formula; space group; theory; remark; result
ordered Pd7Ga0.5Al0.5; P4/mmm, No. 123; r2SCAN; -; "mean Bader charge (Pd) -0.18 e; mean Bader charge (Ga) 0.73 e; mean Bader charge (Al) 1.84 e"
Bi3PS3; P21/m, No. 11; r2SCAN+rVV10; -; "energy above hull 71 meV/atom; cohesive energy 3.17 eV/atom; density 6.75 g/cm³; formation energy with spin-orbit coupling -0.138 eV/atom"
Cs2PbO2; P-1, No. 2; r2SCAN+rVV10; -; "electron mass (at 23° from [1−1−1]) 0.45 m_e; electron mass (at 15° from [101]) 1.0 m_e; electron mass (at 14° from [11−1]) 1.7 m_e"
LaBN; Cmcm, No. 63; r2SCAN; -; formation energy -1.22 eV per atom
Y3InN; P63/mmc; r2SCAN; -; "mean Bader basin volume (Y) 18.1 Å³; mean Bader basin volume (In) 45.3 Å³; mean Bader basin volume (N) 14.9 Å³"
PbHfS3; Pnma, No. 62; r2SCAN + spin-orbit coupling; -; "valence spin splitting 0.00 meV; valence spin splitting coefficient α 0.00 eV Å; conduction spin splitting 0.00 meV; conduction spin splitting coefficient α 0.00 eV Å"
Li2NiF4; Imma, No. 74; r2SCAN+U; -; computed least direct gap 5.32 eV
Sm2Mn3Sb4S12; P-1; r2SCAN; 4f levels left out; "energy above hull 13 meV/atom; density 4.78 g/cm³; net moment without 4f moments 0.00 μB per formula unit; formation energy with spin-orbit coupling -1.021 eV/atom"